DFT results

r2SCAN meta-GGA run on CdAs2 (I4122), +1.6% uniaxial strain along [001] (remark: without LO-TO splitting) finished: highest zone-center phonon = 254 cm⁻¹
DFT (PBEsol) run on KBrI2 (P6_3/mmc) (remark: without LO-TO splitting) finished: highest zone-center phonon = 193 cm⁻¹
PET-OMAD-S (machine-learned potential) run on MgCdSeS (Pmm2), biaxially strained by -1.5% in the (001) plane (remark: without LO-TO splitting) finished: highest zone-center phonon = 271 cm⁻¹
DFT (PBEsol) run on InAl3AsBi3 (R3m) (remark: without LO-TO splitting) finished: highest zone-center phonon = 336 cm⁻¹
EAM (force field) run on NiAg3 (Pmmm) (remark: doubtful: it relaxed to a cell whose proportions differ from the given one's by over 8%; without LO-TO splitting) finished: highest zone-center phonon = 197 cm⁻¹
DFT (PBEsol) run on ordered Ba0.5Sr0.5Bi5 (C2/m) (remark: without LO-TO splitting) finished: highest zone-center phonon = 120 cm⁻¹
r2SCAN meta-GGA run on InGaAl2N4 (R-3m), 5 GPa (remark: without LO-TO splitting) finished: highest zone-center phonon = 767 cm⁻¹
r2SCAN meta-GGA run on BaNiSn2 (R-3m) (remark: without LO-TO splitting) finished: highest zone-center phonon = 179 cm⁻¹
DFT (PBEsol) run on Ge3Sn6C (R3m), 6 GPa (remark: without LO-TO splitting) finished: highest zone-center phonon = 551 cm⁻¹
r2SCAN meta-GGA run on Sr2FeAuP2 (P-6m2) (remark: not the ground state; doubtful; without LO-TO splitting) finished: highest zone-center phonon = 260 cm⁻¹
r2SCAN meta-GGA run on Ca3Cd2Cu2As4 (P-3m1), biaxially strained by -2.25% in the (11-20) plane (remark: without LO-TO splitting) finished: highest zone-center phonon = 253 cm⁻¹
HSE06 hybrid DFT run on Ti3NbAl2 (P-3m1) (remark: without LO-TO splitting) finished: highest zone-center phonon = 357 cm⁻¹
DFT (PBEsol) run on magnesium cyanamide (R-3m), ε_[11-20] = -3%, uniaxial (remark: without LO-TO splitting) finished: highest zone-center phonon = 2157 cm⁻¹
DFT (PBEsol) run on ordered In0.5Al0.5N (P-4m2) (remark: without LO-TO splitting) finished: highest zone-center phonon = 629 cm⁻¹
PET-OMat-S (machine-learned potential) run on Mg2CdHgZn2Te6 (P2), biaxially strained by +2.4% in the (001) plane (remark: without LO-TO splitting) finished: highest zone-center phonon = 240 cm⁻¹
DFT (PBEsol) run on Ti2CAs (P6_3/mmc) (remark: without LO-TO splitting) finished: highest zone-center phonon = 603 cm⁻¹
HSE06 hybrid DFT run on TaNi (P4/mmm), same cell size and shape as TaPt (remark: without LO-TO splitting) finished: highest zone-center phonon = 140 cm⁻¹
HISS run on TiCr2 (Fd-3m) (remark: without LO-TO splitting) finished: highest zone-center phonon = 404 cm⁻¹
DFT-LDA run on rhombohedral Bi (R-3m), -0.8% biaxial strain in the (11-20) plane (remark: without LO-TO splitting) finished: highest zone-center phonon = 97 cm⁻¹; vs expt.: unstrained Bi (rhombohedral, R-3m): highest zone-centre phonon = 90 cm⁻¹ (single crystal, 300 K, Raman scattering)
r2SCAN meta-GGA run on ordered Sn0.5Si0.125Ge0.375 (P3m1) (remark: without LO-TO splitting) finished: highest zone-center phonon = 361 cm⁻¹
MACE-MPA-0 (machine-learned potential) run on MgCd5ZnTe7 (R3m) (remark: without LO-TO splitting) finished: highest zone-center phonon = 242 cm⁻¹
HSE06 hybrid DFT run on Na2SnTeO6 (R-3) (remark: without LO-TO splitting) finished: highest zone-center phonon = 847 cm⁻¹
rVV10 run on FeSi2 (P4/mmm) (remark: without LO-TO splitting) finished: highest zone-center phonon = 531 cm⁻¹
DFT (PBEsol) run on Mn6InGaC2 (Fm-3m), +2% strain along [001], no Poisson relaxation (remark: without LO-TO splitting) finished: highest zone-center phonon = 706 cm⁻¹
r2SCAN meta-GGA run on CaZnSSe (P-4m2) (remark: without LO-TO splitting) finished: highest zone-center phonon = 335 cm⁻¹
HSE06 hybrid DFT run on YZrCu2Sn2 (P-6m2) (remark: without LO-TO splitting) finished: highest zone-center phonon = 213 cm⁻¹
DFT-LDA run on CaInSiH (P3m1), same cell size and shape as CaInGeH (remark: without LO-TO splitting) finished: highest zone-center phonon = 1215 cm⁻¹
HSE06 hybrid DFT run on δ-Pd2Al3 (P-3m1), biaxially strained by +1% in the (11-20) plane (remark: without LO-TO splitting) finished: highest zone-center phonon = 320 cm⁻¹
r2SCAN meta-GGA run on InGa3AlSb5 (R3m) (remark: without LO-TO splitting) finished: highest zone-center phonon = 322 cm⁻¹
r2SCAN meta-GGA run on BeLi2Cl4 (I-42m), same cell size and shape as BeLi2Br4 (remark: without LO-TO splitting) finished: highest zone-center phonon = 498 cm⁻¹
DFT (PBEsol) run on VW2NbSi8 (P4/mmm) (remark: without LO-TO splitting) finished: highest zone-center phonon = 429 cm⁻¹
DFT (PBEsol) run on GaAl2BAs4 (P3m1) (remark: without LO-TO splitting) finished: highest zone-center phonon = 610 cm⁻¹